Calculated properties

| crystal | system | functional | remark | result |
|---|---|---|---|---|
| amorphous indium gallium zinc oxide with an atomic ratio of In:Ga:Zn = 1:4:1 | O atom (bonded to 1 In, 2 Ga and 1 Zn; 3.35 Å from the defect) at an O vacancy (charge 0; the missing O was bonded to 2 Ga and 1 Zn; nearest metals Ga at 1.6 Å, Zn at 1.7 Å, Ga at 2.2 Å, Ga at 2.6 Å and In at 3.3 Å) | LAK on r2SCAN geometries | such values missed their lab check; a learned potential made the glass | quadrupole coupling C_Q of ¹⁷O -1.41 MHz |
| amorphous ternary oxide containing indium and gallium in a mole ratio of 3 to 1 | O atom (bonded to 3 In; 1.97 Å from the defect) at interstitial H (charge +1; as a hydroxyl; nearest metals In at 2.4 Å, In at 2.6 Å, In at 2.6 Å, In at 2.8 Å and In at 2.9 Å) | DFT (r2SCAN) | such values missed their lab check; a learned potential made the glass | quadrupole coupling C_Q of ¹⁷O 5.32 MHz; field-gradient asymmetry η 0.35 |
| amorphous Ga2O3 | O atom (bonded to 3 Ga; 3.96 Å from the defect) at interstitial H (charge -1; as H on metal; nearest metals Ga at 1.6 Å, Ga at 2.5 Å, Ga at 3.0 Å, Ga at 3.2 Å and Ga at 3.3 Å) | HSE06 on r2SCAN geometries | such values missed their lab check; a learned potential made the glass; usually not the lowest form at this charge; includes a lasting rearrangement of the glass | quadrupole coupling C_Q of ¹⁷O 4.90 MHz |
| amorphous ternary oxide containing gallium and zinc in a mole ratio of 1 to 2 | O atom (bonded to 1 Ga and 3 Zn; 3.11 Å from the defect) at an O vacancy holding one H (charge +1; as H on metal; the missing O was bonded to 1 Ga and 3 Zn; nearest metals Zn at 1.7 Å, Zn at 2.3 Å, Zn at 2.5 Å, Zn at 2.6 Å and Ga at 3.3 Å) | DFT (r2SCAN) | such values missed their lab check; a learned potential made the glass; includes a lasting rearrangement of the glass | quadrupole coupling C_Q of ¹⁷O 3.22 MHz; field-gradient asymmetry η 0.56 |
| amorphous ternary oxide containing gallium and zinc in a mole ratio of 1 to 1 | O atom (bonded to 2 Ga and 2 Zn; to 3 Ga and 1 Zn without the defect; 1.51 Å from the defect) at an O vacancy holding one H (charge +1; as H on metal; the missing O was bonded to 1 Ga and 3 Zn; nearest metals Zn at 2.0 Å, Zn at 2.0 Å, Ga at 2.1 Å, Zn at 2.1 Å and Ga at 3.2 Å) | HSE06 on r2SCAN geometries | such values missed their lab check; a learned potential made the glass | quadrupole coupling C_Q of ¹⁷O -4.06 MHz |
| amorphous ternary oxide containing indium and gallium in a mole ratio of 2 to 1 | O atom (bonded to 2 In and 1 Ga at 1.86 to 2.07 Å), quenched structure 3, no defects | HSE06 on r2SCAN geometries | such values missed their lab check; a learned potential made the glass | quadrupole coupling C_Q of ¹⁷O 5.45 MHz |
| amorphous ternary oxide containing indium and gallium in a mole ratio of 1 to 2 | O atom (bonded to 2 In and 1 Ga; to 3 In and 1 Ga without the defect; 3.73 Å from the defect) at interstitial H (charge -1; as a hydroxyl; nearest metals Ga at 2.3 Å, In at 2.5 Å, In at 2.5 Å, In at 2.8 Å and Ga at 3.1 Å) | DFT (r2SCAN) | such values missed their lab check; a learned potential made the glass; metals trap two of the electrons, and in HSE06 such forms are almost never as stable as charge +1; includes a lasting rearrangement of the glass | quadrupole coupling C_Q of ¹⁷O 4.34 MHz; field-gradient asymmetry η 0.46 |
| amorphous ternary oxide containing indium and gallium in a mole ratio of 1 to 5 | O atom (bonded to 1 In and 3 Ga; to 1 In and 2 Ga without the defect; 3.79 Å from the defect) at an O vacancy with two H 3.9 and 4.1 Å away (charge 0; as two H on metals; the missing O was bonded to 3 Ga; the metals nearest to the vacant site are Ga at 2.1 Å, Ga at 2.1 Å, Ga at 2.8 Å, Ga at 2.9 Å and Ga at 2.9 Å) | LAK on r2SCAN geometries | such values missed their lab check; a learned potential made the glass; includes a lasting rearrangement of the glass | quadrupole coupling C_Q of ¹⁷O -2.40 MHz |
| amorphous ternary oxide containing gallium and zinc in a mole ratio of 2 to 1 | O atom (bonded to 2 Ga and 2 Zn; 2.68 Å from the defect) at interstitial H (charge -1; as H on metal; nearest metals Ga at 1.7 Å, Zn at 1.8 Å, Ga at 2.2 Å, Zn at 3.0 Å and Ga at 3.1 Å) | LAK on r2SCAN geometries | such values missed their lab check; a learned potential made the glass; usually not the lowest form at this charge | quadrupole coupling C_Q of ¹⁷O -1.84 MHz |
| amorphous indium gallium zinc oxide with an atomic ratio of In:Ga:Zn = 1:2:1 | O atom (bonded to 1 In, 1 Ga and 1 Zn at 1.90 to 2.10 Å), quenched structure 5, no defects | DFT (r2SCAN) | such values missed their lab check; a learned potential made the glass | quadrupole coupling C_Q of ¹⁷O 4.62 MHz; field-gradient asymmetry η 0.55 |
| amorphous ternary oxide containing indium and zinc in a mole ratio of 5 to 1 | O atom (bonded to 3 In and 1 Zn; 3.52 Å from the defect) at interstitial H (charge -1; as H on metal; nearest metals Zn at 1.7 Å, In at 1.9 Å, In at 2.3 Å, In at 3.1 Å and In at 3.4 Å) | DFT (r2SCAN) | such values missed their lab check; a learned potential made the glass; usually not the lowest form at this charge | quadrupole coupling C_Q of ¹⁷O 3.32 MHz; field-gradient asymmetry η 0.69 |
| amorphous In-Zn oxide (In:Zn = 1:5) | O atom (bonded to 4 Zn at 1.90 to 1.97 Å), defect-free, quenched sample 5 | DFT (r2SCAN) | such values missed their lab check; a learned potential made the glass | quadrupole coupling C_Q of ¹⁷O 1.54 MHz; field-gradient asymmetry η 0.54 |
| amorphous indium gallium zinc oxide with an atomic ratio of In:Ga:Zn = 2:1:3 | O atom (bonded to 3 In and 2 Zn at 2.09 to 2.38 Å), quenched structure 6, no defects | HSE06 on r2SCAN geometries | such values missed their lab check; a learned potential made the glass | quadrupole coupling C_Q of ¹⁷O -2.51 MHz |
| amorphous ternary oxide containing indium and zinc in a mole ratio of 2 to 1 | O atom (bonded to 2 In and 1 Zn; 3.68 Å from the defect) at an O vacancy (charge +2; the missing O was bonded to 1 In and 3 Zn; nearest metals Zn at 1.9 Å, Zn at 2.3 Å, Zn at 2.4 Å, In at 2.5 Å and In at 3.3 Å) | HSE06 on r2SCAN geometries | such values missed their lab check; a learned potential made the glass | quadrupole coupling C_Q of ¹⁷O 4.69 MHz |
| amorphous In-Ga-Zn oxide (In:Ga:Zn = 5:1:6) | O atom (bonded to 2 In and 2 Zn at 1.97 to 2.19 Å), defect-free, quenched sample 6 | HSE06 on r2SCAN geometries | such values missed their lab check; a learned potential made the glass; the sign means little, as η is near 1 | quadrupole coupling C_Q of ¹⁷O -2.69 MHz |
| amorphous In-Ga oxide (In:Ga = 1:1) | O atom (of a hydroxyl; neighbours In at 2.16 Å (which has 6 O), In at 2.19 Å (6 O), In at 2.40 Å (4 O); H at 0.970 Å; 0.97 Å from the defect) at interstitial H (charge -1; as a hydroxyl; nearest metals In at 2.5 Å, In at 2.5 Å, In at 2.6 Å, In at 2.8 Å and Ga at 3.0 Å) | DFT (r2SCAN) | such values missed their lab check; a learned potential made the glass; metals trap two of the electrons, and in HSE06 such forms are almost never as stable as charge +1; includes a lasting rearrangement of the glass | quadrupole coupling C_Q of ¹⁷O -5.99 MHz; field-gradient asymmetry η 0.22 |
| amorphous ternary oxide containing gallium and zinc in a mole ratio of 5 to 1 | O atom (bonded to 3 Ga; 3.10 Å from the defect) at interstitial H (charge +1; as a hydroxyl; nearest metals Ga at 2.5 Å, Ga at 2.6 Å, Ga at 3.1 Å, Ga at 3.4 Å and Ga at 3.5 Å) | DFT (r2SCAN) | such values missed their lab check; a learned potential made the glass | quadrupole coupling C_Q of ¹⁷O 6.51 MHz; field-gradient asymmetry η 0.38 |
| amorphous In-Zn oxide (In:Zn = 1:1) | O atom (bonded to 2 In and 1 Zn; 3.69 Å from the defect) at an O vacancy holding one H (charge -1; as H on metal; the missing O was bonded to 3 In; nearest metals In at 2.1 Å, In at 2.2 Å, In at 2.3 Å, Zn at 3.1 Å and Zn at 3.2 Å) | DFT (r2SCAN) | such values missed their lab check; a learned potential made the glass; it may ionize in a larger cell; metals trap two of the electrons, and in HSE06 such forms are almost never as stable as charge +1 | quadrupole coupling C_Q of ¹⁷O 4.94 MHz; field-gradient asymmetry η 0.15 |
| amorphous In-Ga-Zn oxide (In:Ga:Zn = 5:1:3) | O atom (bonded to 1 In, 1 Ga and 1 Zn at 1.87 to 2.07 Å), defect-free, quenched sample 5 | DFT (r2SCAN) | such values missed their lab check; a learned potential made the glass | quadrupole coupling C_Q of ¹⁷O 5.17 MHz; field-gradient asymmetry η 0.56 |
| amorphous ternary oxide containing indium and zinc in a mole ratio of 1 to 3 | O atom (bonded to 1 In and 3 Zn; 3.69 Å from the defect) at an O vacancy holding one H (charge +1; as H on metal; the missing O was bonded to 4 Zn; nearest metals Zn at 1.9 Å, Zn at 2.0 Å, Zn at 2.0 Å, Zn at 3.0 Å and Zn at 3.5 Å) | LAK on r2SCAN geometries | such values missed their lab check; a learned potential made the glass | quadrupole coupling C_Q of ¹⁷O 2.94 MHz |
| amorphous form of In$_2$O$_3$ | O atom (bonded to 3 In; 3.08 Å from the defect) at an O vacancy holding one H (charge +1; as H on metal; the missing O was bonded to 4 In; nearest metals In at 2.3 Å, In at 2.4 Å, In at 2.5 Å, In at 2.6 Å and In at 3.5 Å) | LAK on r2SCAN geometries | such values missed their lab check; a learned potential made the glass | quadrupole coupling C_Q of ¹⁷O 5.31 MHz |
| amorphous indium gallium zinc oxide with an atomic ratio of In:Ga:Zn = 4:1:1 | O atom (neighbours Ga at 1.83 Å (which has 4 O), In at 2.06 Å (5 O), In at 2.11 Å (5 O); 2.66 Å from the defect) at an O vacancy (charge +2; the missing O was bonded to 2 In and 1 Ga; nearest metals In at 2.3 Å, Ga at 2.6 Å, In at 2.8 Å, Zn at 3.0 Å and In at 3.8 Å) | HSE06 on r2SCAN geometries | such values missed their lab check; a learned potential made the glass | quadrupole coupling C_Q of ¹⁷O 5.58 MHz; field-gradient asymmetry η 0.25 |
| amorphous ternary oxide containing gallium and zinc in a mole ratio of 1 to 5 | O atom (bonded to 4 Zn at 1.95 to 2.14 Å), quenched structure 5, no defects | DFT (r2SCAN) | such values missed their lab check; a learned potential made the glass | quadrupole coupling C_Q of ¹⁷O 1.60 MHz; field-gradient asymmetry η 0.76 |
| amorphous indium gallium zinc oxide with an atomic ratio of In:Ga:Zn = 2:3:1 | O atom (bonded to 1 In and 2 Ga; to 2 In and 1 Ga without the defect; 2.90 Å from the defect) at an O vacancy holding one H (charge -1; as H on metal; the missing O was bonded to 3 In; nearest metals In at 1.8 Å, In at 2.3 Å, In at 2.5 Å, Zn at 2.9 Å and Ga at 3.0 Å) | LAK on r2SCAN geometries | such values missed their lab check; a learned potential made the glass; metals trap two of the electrons, and in HSE06 such forms are almost never as stable as charge +1 | quadrupole coupling C_Q of ¹⁷O 5.04 MHz |
| amorphous indium gallium zinc oxide with an atomic ratio of In:Ga:Zn = 2:1:2 | O atom (bonded to 3 In and 1 Zn at 2.06 to 2.19 Å), quenched structure 5, no defects | HSE06 on r2SCAN geometries | such values missed their lab check; a learned potential made the glass | quadrupole coupling C_Q of ¹⁷O -2.82 MHz |
| amorphous indium gallium zinc oxide with an atomic ratio of In:Ga:Zn = 1:1:2 | O atom (bonded to 3 In and 1 Zn; 2.68 Å from the defect) at interstitial H (charge -1; as a hydroxyl; nearest metals Zn at 2.4 Å, In at 2.6 Å, In at 2.7 Å, Ga at 2.9 Å and Zn at 2.9 Å) | LAK on r2SCAN geometries | such values missed their lab check; a learned potential made the glass; it may ionize in a larger cell; metals trap two of the electrons, and in HSE06 such forms are almost never as stable as charge +1; includes a lasting rearrangement of the glass; the sign means little, as η is near 1 | quadrupole coupling C_Q of ¹⁷O 1.39 MHz |
| amorphous indium gallium zinc oxide with an atomic ratio of In:Ga:Zn = 3:2:1 | O atom (bonded to 1 In, 1 Ga and 1 Zn; 2.72 Å from the defect) at an O vacancy (charge 0; the missing O was bonded to 1 In, 2 Ga and 1 Zn; nearest metals In at 1.6 Å, Ga at 1.6 Å, Ga at 2.7 Å, Zn at 3.1 Å and Ga at 3.2 Å) | LAK on r2SCAN geometries | such values missed their lab check; a learned potential made the glass; the structure isn't a minimum in HSE06 | quadrupole coupling C_Q of ¹⁷O 5.34 MHz |